1. diamond cubic silicon, gold–fluorine defect pair (Au_{Si}–Fᵢ), charge 0, spin 1, about Cs symmetry, nucleus: Si with 4 Si at 2.36 Å, 3.72 Å from the atom with the most spin, mean of 2 alike: PBEsol on HSE06 geometries (remark: the ground state is unsure; the isotropic part lacks core polarization) Fermi-contact hyperfine coupling a for silicon-29 -5.94 MHz, silicon-29 dipolar hyperfine coupling constant (A∥ − A_iso)/2 -1.19 MHz
2. beta-Si3N4 [P63/m], B on Si's site next to a vacancy of N, charge -1, spin 1/2, on the N site with 3 Si at a mean 1.73 Å, about Cs symmetry, nucleus: Si with 3 N at 1.81 to 1.83 Å, with the most spin, mean of 2 alike: PBEsol on HSE06 geometries (remark: this charge is never the stable one; the isotropic part lacks core polarization) Fermi-contact hyperfine coupling a for silicon-29 -874 MHz, silicon-29 dipolar hyperfine coupling constant (A∥ − A_iso)/2 -24.1 MHz
3. 4H-silicon carbide, fluorine–vacancy defect pair (F_{C}–V_{Si}), 4H polytype, charge 0, spin 1/2, on the hexagonal site of C and the quasi-cubic site of Si, about C1 symmetry, nucleus: Si with 4 C at 1.83 to 1.90 Å, 1.83 Å from the atom with the most spin, the 2nd highest in isotropic coupling's size of 3 such: HSE06 (remark: the isotropic part lacks core polarization) Fermi-contact hyperfine coupling a for silicon-29 29.2 MHz, silicon-29 dipolar hyperfine coupling constant (A∥ − A_iso)/2 0.53 MHz